Computed values

r2SCAN meta-GGA predicts that Hf3 Os2 Pd2 (No. 139) has a V/N of 16.9 A^3/atom. r2SCAN meta-GGA predicts that C3 Ga3 Sc1 Ti2 V3 (No. 36) has a magnetic moment of 0.00 μB/atom.